## monoclinic SrNiAs2 (#15), Ge atom occupying an As lattice site (4-fold site), 1 in 16
HSE06 results
average DOS within approximately ±0.4 eV of the Fermi level: 0.306 states/eV per atom

## hexagonal HfCoSn (#190)
r²SCAN results
average DOS within approximately ±0.4 eV of the Fermi level: 0.397 states/eV per atom

## orthorhombic W2Ru5Co (#38), neutral O interstitial, 32-atom cell
r²SCAN results
average DOS within approximately ±0.4 eV of the Fermi level: 0.800 states/eV per atom

## rhombohedral Fe3Co4 (#166), Mn atom occupying a Co lattice site (site 2 of 2), 1 in 16
HSE06 results
average DOS within approximately ±0.4 eV of the Fermi level: 0.238 states/eV per atom
spin polarization P close to the Fermi level: -14.41 %
total magnetic moment per cell: 68.88 Bohr magnetons
largest on-site spin moment: 3.861 Bohr magnetons

## orthorhombic Yb2Co3NiSi4 (#21)
HSE06 results
average DOS within approximately ±0.4 eV of the Fermi level: 0.352 states/eV per atom

## orthorhombic MnAl6, Au atom occupying an Al lattice site (site 1 of 3), 1 in 24
r2SCAN+rVV10 results
average DOS within approximately ±0.4 eV of the Fermi level: 0.390 states/eV per atom

## Hf6Fe2CoN6 (Fmmm)
r²SCAN results
average DOS within approximately ±0.4 eV of the Fermi level: 0.332 states/eV per atom
spin polarization P close to the Fermi level: -19.88 %
largest on-site spin moment: 1.609 Bohr magnetons
mixing energy relative to Hf2CoN2 and Hf2FeN2 in the I4/mmm structure: 4.052 meV per atom

## Rh7Co (Fm-3m), neutral Co-on-Rh antisite (next to 2 Co and 10 Rh), 32-atom cell
GGA-PBEsol results
remark: not the ground state
average DOS within approximately ±0.4 eV of the Fermi level: 1.383 states/eV per atom
spin polarization P close to the Fermi level: -0.87 %
largest on-site spin moment: 1.884 Bohr magnetons

## tetragonal GdCo2Si2 (#139), neutral vacant Gd site, 40-atom cell
r²SCAN results
average DOS within approximately ±0.4 eV of the Fermi level: 0.470 states/eV per atom
spin polarization P close to the Fermi level: 3.56 %
total magnetic moment per cell: 8.231 Bohr magnetons
largest on-site spin moment: 6.861 Bohr magnetons

## tetragonal Mg3Au12In (#123), neutral Au self-interstitial, 32-atom cell
GGA-PBEsol results
average DOS within approximately ±0.4 eV of the Fermi level: 0.291 states/eV per atom

## cubic Li2CdGe (#225), neutral vacant Li site, 32-atom cell
r²SCAN results
average DOS within approximately ±0.4 eV of the Fermi level: 0.283 states/eV per atom

## tetragonal FePt4Ni3 (#139), neutral Pt on the Fe site, 32-atom cell
r2SCAN+rVV10 results
average DOS within approximately ±0.4 eV of the Fermi level: 0.900 states/eV per atom
spin polarization P close to the Fermi level: -55.64 %
total magnetic moment per cell: 27.26 Bohr magnetons
largest on-site spin moment: 3.459 Bohr magnetons